Ag2CdSiSe3Te in Cm, +3% biaxial strain in the (100) plane; SOGGA; V/N: 26.7 Å3/atom
AlGeTe2 in R-3m, on the lattice of InGeTe2; DFT-HSE06; calculated band gap Eg: 0.00 eV